Computed values

DFT-HSE06 run on NaGeP(112̄0) surface [P6₃mc], 10.9 Å film finished: surface energy σ = 0.74 J/m2
SCAN run on selenium (Se) [Pm3̄m], I_Se, 1 in 32 finished: DOS within ~0.4 eV of EF = 0.516 states/eV per atom
DFT-PBEsol run on SnCd₂HgSe₄ (tin cadmium mercury selenide) [I4̄] finished: V/N = 30.4 Å³/atom
HSEsol run on Cr-Pd-Au compound CrPd₄Au₄ [I4/mmm], (110)-oriented surface, 11.9 Å film (remark: not the ground state) finished: magnetization M = 0.44 Bohr magnetons per atom
DFT-HSE06 run on BaSrTe2 [P4/mmm] finished: computed minimum direct band gap = 2.383 eV
DFT-r2SCAN run on Ta-Nb compound TaNb₆ [I4/mmm], V_Ta (q = 0), 35-atom cell finished: DOS within ~0.4 eV of EF = 1.303 states/eV per atom
DFT-r2SCAN run on Cs₂K₂Ta₃BiO₁₂ [Fmmm] finished: average distance between Cs and its 12 nearest neighbours = 2.924 Å
DFT (LDA) run on Ta₂Nb₄As₃P₃ [Imm2], V_Ta (q = 0) (next to 2 As and 4 P), 48-atom cell, from the pure elements (remark: doubtful: it includes the strain energy of another functional's geometry) finished: ΔEf = 4.05 eV
DFT-PBEsol run on Li-Ta-Co-Ga compound LiTaCoGa [F4̄3m], Mo_Ta, 1 in 8 finished: substitution energy E_sub = 1.43 eV
SevenNet-l3i5 (machine-learned potential) run on Pt₂STe₃ [C2/m], isolated sheet, 1 layer (remark: doubtful: it includes the strain energy of another functional's geometry) finished: E_form = -0.37 eV atom⁻¹
DFT-PBEsol run on Rb₃Na₂AuSb₂ (rubidium sodium gold antimonide) [R3̄m] finished: E_form = -0.45 eV atom⁻¹
PET-MAD-S 1.6+D3(BJ) (machine-learned potential) run on Sr₂ZnNBi(010) surface [P2₁/m], 6.3 Å film finished: surface energy σ = 0.92 J/m2